First-principles data

Task: estimate the r2SCAN+rVV10 result for Sn2VSe5Te in P3m1.
Answer: mean atomic volume 25.3 Å3/atom